Computed values

InGaZnO4 in the amorphous state, Zn atom (bonded to 3 O and 1 H; to 4 O without the defect; 1.77 Å from the defect) at an O vacancy holding one H (charge +1; as H on metal; the missing O was bonded to 2 Ga and 1 Zn; nearest metals Ga at 1.8 Å, Zn at 2.0 Å, Ga at 2.8 Å, In at 2.9 Å and In at 3.4 Å)
functional: LAK on r2SCAN geometries
remark: such values missed their lab check; a learned potential made the glass; includes a lasting rearrangement of the glass
quadrupole coupling C_Q of ⁶⁷Zn: -29.6 MHz